Computed values

Q: What does LAK on r²SCAN geometries give for an H atom (neighbours In at 1.92 Å (which has 5 O), In at 2.17 Å (5 O); nearest O at 2.53 and 2.60 Å) at an O vacancy holding two H (charge 0; as two H on metals; the missing O was bonded to 2 In and 2 Zn; nearest metals Zn at 2.1 Å, In at 2.2 Å, Zn at 2.6 Å, In at 3.2 Å and Ga at 3.4 Å) in low-density amorphous InGaZnO4 (5.24 g/cm³) (remark: such values missed their lab check, which had only other elements; a learned potential made the glass; includes a lasting rearrangement of the glass)?
A: The ²H quadrupolar coupling constant (C_Q) is 0.034 MHz and the electric-field-gradient (EFG) asymmetry η is 0.58.

Task: estimate the HSE06 on r²SCAN geometries result for an H atom (neighbours Zn at 1.56 Å (which has 3 O), In at 1.99 Å (3 O), In at 2.36 Å (5 O); nearest O at 2.53 and 2.54 Å) at an O vacancy holding one H (charge -1; as H on metal; the missing O was bonded to 3 In and 1 Zn; nearest metals In at 1.8 Å, In at 2.0 Å, Zn at 2.1 Å, In at 3.2 Å and In at 3.4 Å) in non-crystalline In-Zn oxide of metal composition In:Zn = 2:1 (remark: such values missed their lab check, which had only other elements; a learned potential made the glass; it may ionize in a larger cell; metals trap two of the electrons, and in HSE06 such forms are almost never as stable as charge +1; includes a lasting rearrangement of the glass).
Answer: ²H quadrupolar coupling constant (C_Q) 0.063 MHz and electric-field-gradient (EFG) asymmetry η 0.61

Q: What does LAK on r²SCAN geometries give for an H atom (of a hydroxyl; nearest O at 0.997 and 1.70 Å; its O has Ga at 1.91 Å (which has 4 O), Zn at 2.08 Å (5 O), In at 2.57 Å (6 O)) at interstitial H (charge +1; as a hydroxyl; nearest metals Ga at 2.3 Å, Ga at 2.5 Å, Zn at 2.7 Å, Ga at 3.3 Å and In at 3.3 Å) in amorphous multicomponent oxide with In, Ga and Zn cations in a mole ratio of 2:1:2 (remark: such values missed their lab check, which had only other elements; a learned potential made the glass; includes a lasting rearrangement of the glass)?
A: The ²H quadrupolar coupling constant (C_Q) is 0.203 MHz and the electric-field-gradient (EFG) asymmetry η is 0.06.

Task: estimate the HSE06 on r²SCAN geometries result for an H atom (of a hydroxyl; nearest O at 1.039 and 1.45 Å; its O has Ga at 1.84 Å (which has 4 O), Zn at 1.93 Å (4 O)) at interstitial H (charge -1; as a hydroxyl; nearest metals Ga at 2.2 Å, Zn at 2.2 Å, Ga at 2.5 Å, Zn at 2.6 Å and In at 3.1 Å) in amorphous In-Ga-Zn oxide (In:Ga:Zn = 4:2:3) (remark: such values missed their lab check, which had only other elements; a learned potential made the glass; metals trap two of the electrons, and in HSE06 such forms are almost never as stable as charge +1; includes a lasting rearrangement of the glass).
Answer: ²H quadrupolar coupling constant (C_Q) 0.117 MHz and electric-field-gradient (EFG) asymmetry η 0.20

Task: estimate the HSE06 on r²SCAN geometries result for an H atom (of a hydroxyl; nearest O at 0.974 and 2.10 Å; its O has In at 2.18 Å (which has 6 O), In at 2.35 Å (6 O), In at 2.36 Å (6 O)) at interstitial H (charge +1; as a hydroxyl; nearest metals In at 2.7 Å, In at 2.8 Å, In at 2.9 Å, In at 2.9 Å and In at 3.0 Å) in amorphous multicomponent oxide with In, Ga and Zn cations in a mole ratio of 2:3:1 (remark: such values missed their lab check, which had only other elements; a learned potential made the glass).
Answer: ²H quadrupolar coupling constant (C_Q) 0.274 MHz and electric-field-gradient (EFG) asymmetry η 0.07

Q: What does HSE06 on r²SCAN geometries give for an H atom (neighbours In at 1.86 Å (which has 5 O), In at 1.89 Å (5 O); nearest O at 2.33 and 2.45 Å) at an O vacancy holding one H (charge -1; as H on metal; the missing O was bonded to 3 In and 1 Ga; nearest metals In at 1.6 Å, In at 1.7 Å, In at 2.5 Å, In at 3.3 Å and In at 3.4 Å) in amorphous multicomponent oxide with In, Ga and Zn cations in a mole ratio of 4:1:1 (remark: such values missed their lab check, which had only other elements; a learned potential made the glass; it may ionize in a larger cell; metals trap two of the electrons, and in HSE06 such forms are almost never as stable as charge +1)?
A: The ²H quadrupolar coupling constant (C_Q) is 0.053 MHz and the electric-field-gradient (EFG) asymmetry η is 0.55.

Q: What does r2SCAN give for an H atom (of a hydroxyl; nearest O at 0.967 and 2.56 Å; its O has In at 2.17 Å (which has 6 O), In at 2.25 Å (6 O), In at 2.29 Å (6 O)) at interstitial H (charge +1; as a hydroxyl; nearest metals In at 2.7 Å, In at 2.7 Å, In at 2.8 Å, In at 3.2 Å and Ga at 3.4 Å) in amorphous multicomponent oxide with In, Ga and Zn cations in a mole ratio of 2:1:1 (remark: such values missed their lab check, which had only other elements; a learned potential made the glass)?
A: The ²H quadrupolar coupling constant (C_Q) is 0.299 MHz and the electric-field-gradient (EFG) asymmetry η is 0.02.

Task: estimate the r2SCAN result for an H atom (neighbours Ga at 1.62 Å (which has 5 O), Ga at 2.19 Å (4 O); nearest O at 2.44 and 2.63 Å) at interstitial H (charge -1; as H on metal; nearest metals Ga at 1.6 Å, Ga at 2.2 Å, Ga at 3.2 Å, Ga at 3.3 Å and In at 3.4 Å) in amorphous multicomponent oxide with In, Ga and Zn cations in a mole ratio of 1:4:1 (remark: such values missed their lab check, which had only other elements; a learned potential made the glass; usually not the lowest form at this charge; includes a lasting rearrangement of the glass).
Answer: ²H quadrupolar coupling constant (C_Q) 0.070 MHz and electric-field-gradient (EFG) asymmetry η 0.05

Q: What does r2SCAN give for an H atom (neighbours Ga at 1.66 Å (which has 3 O), In at 1.93 Å (4 O); nearest O at 2.51 and 2.70 Å) at an O vacancy holding one H (charge +1; as H on metal; the missing O was bonded to 1 In, 1 Ga and 1 Zn; nearest metals Ga at 1.8 Å, In at 2.1 Å, Zn at 2.5 Å, Ga at 2.8 Å and Zn at 3.4 Å) in amorphous In-Ga-Zn oxide (In:Ga:Zn = 1:2:1) (remark: such values missed their lab check, which had only other elements; a learned potential made the glass)?
A: The ²H quadrupolar coupling constant (C_Q) is 0.058 MHz and the electric-field-gradient (EFG) asymmetry η is 0.40.

Q: What does HSE06 on r²SCAN geometries give for an H atom (of a hydroxyl; nearest O at 0.969 and 2.57 Å; its O has Zn at 2.01 Å (which has 4 O), Zn at 2.09 Å (4 O), Zn at 2.18 Å (4 O)) at interstitial H (charge +1; as a hydroxyl; nearest metals Zn at 2.6 Å, Zn at 2.7 Å, Zn at 2.8 Å, Zn at 3.0 Å and Zn at 3.0 Å) in non-crystalline Ga-Zn oxide of metal composition Ga:Zn = 1:5 (remark: such values missed their lab check, which had only other elements; a learned potential made the glass; includes a lasting rearrangement of the glass)?
A: The ²H quadrupolar coupling constant (C_Q) is 0.293 MHz and the electric-field-gradient (EFG) asymmetry η is 0.02.

Task: estimate the r2SCAN result for an H atom (neighbours Zn at 1.59 Å (which has 3 O), Zn at 1.84 Å (4 O); nearest O at 2.75 and 2.89 Å) at an O vacancy holding one H (charge +1; as H on metal; the missing O was bonded to 1 In and 2 Zn; nearest metals Zn at 2.0 Å, Zn at 2.2 Å, In at 2.5 Å, Zn at 3.0 Å and In at 3.1 Å) in amorphous multicomponent oxide with In, Ga and Zn cations in a mole ratio of 2:1:3 (remark: such values missed their lab check, which had only other elements; a learned potential made the glass).
Answer: ²H quadrupolar coupling constant (C_Q) 0.060 MHz and electric-field-gradient (EFG) asymmetry η 0.40

Q: What does r2SCAN give for an H atom (of a hydroxyl; nearest O at 1.007 and 1.55 Å; its O has Zn at 1.90 Å (which has 4 O), Zn at 2.05 Å (4 O)) at interstitial H (charge -1; as a hydroxyl; nearest metals Zn at 2.3 Å, Zn at 2.4 Å, Zn at 2.5 Å, In at 2.8 Å and Zn at 3.0 Å) in amorphous In-Zn oxide (In:Zn = 1:2) (remark: such values missed their lab check, which had only other elements; a learned potential made the glass; metals trap two of the electrons, and in HSE06 such forms are almost never as stable as charge +1)?
A: The ²H quadrupolar coupling constant (C_Q) is 0.174 MHz and the electric-field-gradient (EFG) asymmetry η is 0.09.

Q: What does r2SCAN give for an H atom (of a hydroxyl; nearest O at 0.988 and 1.80 Å; its O has Zn at 2.08 Å (which has 4 O), Zn at 2.08 Å (5 O), In at 2.18 Å (5 O)) at interstitial H (charge +1; as a hydroxyl; nearest metals Zn at 2.5 Å, Zn at 2.6 Å, Ga at 2.7 Å, In at 2.7 Å and In at 2.9 Å) in amorphous multicomponent oxide with In, Ga and Zn cations in a mole ratio of 2:2:1 (remark: such values missed their lab check, which had only other elements; a learned potential made the glass)?
A: The ²H quadrupolar coupling constant (C_Q) is 0.227 MHz and the electric-field-gradient (EFG) asymmetry η is 0.04.

Task: estimate the LAK on r²SCAN geometries result for an H atom (of a hydroxyl; nearest O at 0.990 and 1.90 Å; its O has Zn at 2.00 Å (which has 4 O), Zn at 2.12 Å (5 O), Zn at 2.19 Å (5 O)) at interstitial H (charge +1; as a hydroxyl; nearest metals Zn at 2.4 Å, Zn at 2.5 Å, Zn at 2.6 Å, Zn at 2.8 Å and Zn at 2.9 Å) in amorphous multicomponent oxide with In, Ga and Zn cations in a mole ratio of 1:3:6 (remark: such values missed their lab check, which had only other elements; a learned potential made the glass; includes a lasting rearrangement of the glass).
Answer: ²H quadrupolar coupling constant (C_Q) 0.222 MHz and electric-field-gradient (EFG) asymmetry η 0.01

Task: estimate the r2SCAN result for an H atom (neighbours Zn at 1.67 Å (which has 3 O), In at 1.88 Å (4 O); nearest O at 2.71 and 2.73 Å) at interstitial H (charge -1; as H on metal; nearest metals Zn at 1.7 Å, In at 1.9 Å, Zn at 2.7 Å, Ga at 2.9 Å and Zn at 3.4 Å) in amorphous multicomponent oxide with In, Ga and Zn cations in a mole ratio of 1:1:2 (remark: such values missed their lab check, which had only other elements; a learned potential made the glass; usually not the lowest form at this charge; includes a lasting rearrangement of the glass).
Answer: ²H quadrupolar coupling constant (C_Q) 0.061 MHz and electric-field-gradient (EFG) asymmetry η 0.27

Q: What does HSE06 on r²SCAN geometries give for an H atom (of a hydroxyl; nearest O at 0.966 and 2.08 Å; its O has Ga at 1.84 Å (which has 4 O), In at 2.21 Å (6 O)) at interstitial H (charge -1; as a hydroxyl; nearest metals Ga at 2.3 Å, In at 2.7 Å, In at 2.7 Å, Zn at 3.1 Å and In at 3.2 Å) in amorphous multicomponent oxide with In, Ga and Zn cations in a mole ratio of 3:1:2 (remark: such values missed their lab check, which had only other elements; a learned potential made the glass; metals trap two of the electrons, and in HSE06 such forms are almost never as stable as charge +1; includes a lasting rearrangement of the glass)?
A: The ²H quadrupolar coupling constant (C_Q) is 0.297 MHz and the electric-field-gradient (EFG) asymmetry η is 0.04.

Q: What does r2SCAN give for an H atom (neighbours Ga at 1.54 Å (which has 3 O); nearest O at 2.44 and 2.52 Å) at interstitial H (charge -1; as H on metal; nearest metals Ga at 1.5 Å, Zn at 2.5 Å, In at 2.5 Å, Ga at 3.0 Å and Zn at 3.4 Å) in amorphous multicomponent oxide with In, Ga and Zn cations in a mole ratio of 1:3:2 (remark: such values missed their lab check, which had only other elements; a learned potential made the glass; usually not the lowest form at this charge)?
A: The ²H quadrupolar coupling constant (C_Q) is 0.081 MHz and the electric-field-gradient (EFG) asymmetry η is 0.12.

Q: What does LAK on r²SCAN geometries give for an H atom (neighbours Zn at 1.68 Å (which has 4 O), Zn at 1.76 Å (4 O), Zn at 1.94 Å (4 O); nearest O at 2.44 and 2.50 Å) at interstitial H (charge -1; as H on metal; nearest metals Zn at 1.7 Å, Zn at 1.8 Å, Zn at 1.9 Å, In at 3.3 Å and In at 3.3 Å) in amorphous multicomponent oxide with In, Ga and Zn cations in a mole ratio of 5:1:3 (remark: such values missed their lab check, which had only other elements; a learned potential made the glass; usually not the lowest form at this charge)?
A: The ²H quadrupolar coupling constant (C_Q) is -0.037 MHz and the electric-field-gradient (EFG) asymmetry η is 0.63.

Task: estimate the HSE06 on r²SCAN geometries result for an H atom (neighbours In at 1.80 Å (which has 4 O), In at 2.12 Å (5 O); nearest O at 2.27 and 2.66 Å) at an O vacancy holding one H (charge -1; as H on metal; the missing O was bonded to 4 In; nearest metals In at 1.7 Å, In at 1.9 Å, In at 2.2 Å, In at 3.1 Å and In at 3.7 Å) in amorphous In-Ga-Zn oxide (In:Ga:Zn = 10:1:1) (remark: such values missed their lab check, which had only other elements; a learned potential made the glass; it may ionize in a larger cell; metals trap two of the electrons, and in HSE06 such forms are almost never as stable as charge +1).
Answer: ²H quadrupolar coupling constant (C_Q) 0.066 MHz and electric-field-gradient (EFG) asymmetry η 0.09

Q: What does LAK on r²SCAN geometries give for an H atom (neighbours Zn at 1.61 Å (which has 3 O), Zn at 1.91 Å (4 O); nearest O at 2.67 and 2.73 Å) at an O vacancy holding two H (charge 0; as two H on metals; the missing O was bonded to 2 In and 1 Zn; nearest metals Zn at 1.9 Å, In at 2.0 Å, In at 2.1 Å, In at 3.1 Å and In at 3.4 Å) in non-crystalline In-Zn oxide of metal composition In:Zn = 1:1 (remark: such values missed their lab check, which had only other elements; a learned potential made the glass; includes a lasting rearrangement of the glass)?
A: The ²H quadrupolar coupling constant (C_Q) is 0.052 MHz and the electric-field-gradient (EFG) asymmetry η is 0.52.

Task: estimate the r2SCAN result for an H atom (neighbours Zn at 1.72 Å (which has 3 O), Zn at 1.91 Å (4 O); nearest O at 2.48 and 2.59 Å) at interstitial H (charge -1; as H on metal; nearest metals Zn at 1.7 Å, Zn at 1.9 Å, Zn at 2.3 Å, Zn at 2.6 Å and Zn at 3.1 Å) in non-crystalline In-Zn oxide of metal composition In:Zn = 1:5 (remark: such values missed their lab check, which had only other elements; a learned potential made the glass; usually not the lowest form at this charge).
Answer: ²H quadrupolar coupling constant (C_Q) 0.048 MHz and electric-field-gradient (EFG) asymmetry η 0.11

Q: What does HSE06 on r²SCAN geometries give for an H atom (of a hydroxyl; nearest O at 0.983 and 1.82 Å; its O has Ga at 1.91 Å (which has 4 O), Zn at 2.06 Å (3 O), Zn at 2.46 Å (5 O)) at interstitial H (charge -1; as a hydroxyl; nearest metals Ga at 2.4 Å, Zn at 2.5 Å, Zn at 2.6 Å, Ga at 2.8 Å and Ga at 3.0 Å) in amorphous multicomponent oxide with In, Ga and Zn cations in a mole ratio of 1:1:4 (remark: such values missed their lab check, which had only other elements; a learned potential made the glass; it may ionize in a larger cell; metals trap two of the electrons, and in HSE06 such forms are almost never as stable as charge +1)?
A: The ²H quadrupolar coupling constant (C_Q) is 0.239 MHz and the electric-field-gradient (EFG) asymmetry η is 0.04.

Q: What does r2SCAN give for an H atom (of a hydroxyl; nearest O at 0.973 and 2.82 Å; its O has Zn at 1.94 Å (which has 4 O), Zn at 2.07 Å (4 O), In at 2.38 Å (6 O)) at interstitial H (charge -1; as a hydroxyl; nearest metals In at 2.4 Å, Zn at 2.5 Å, Zn at 2.6 Å, Zn at 2.8 Å and Zn at 2.9 Å) in amorphous In-Zn oxide (In:Zn = 1:3) (remark: such values missed their lab check, which had only other elements; a learned potential made the glass; it may ionize in a larger cell; metals trap two of the electrons, and in HSE06 such forms are almost never as stable as charge +1; includes a lasting rearrangement of the glass)?
A: The ²H quadrupolar coupling constant (C_Q) is 0.274 MHz and the electric-field-gradient (EFG) asymmetry η is 0.03.

Q: What does HSE06 on r²SCAN geometries give for an H atom (neighbours In at 1.74 Å (which has 5 O), In at 2.00 Å (6 O); nearest O at 2.13 and 2.57 Å) at interstitial H (charge -1; as H on metal; nearest metals In at 1.7 Å, In at 2.0 Å, Ga at 2.6 Å, Ga at 2.7 Å and Ga at 3.5 Å) in amorphous multicomponent oxide with In, Ga and Zn cations in a mole ratio of 3:2:1 (remark: such values missed their lab check, which had only other elements; a learned potential made the glass; usually not the lowest form at this charge)?
A: The ²H quadrupolar coupling constant (C_Q) is 0.066 MHz and the electric-field-gradient (EFG) asymmetry η is 0.35.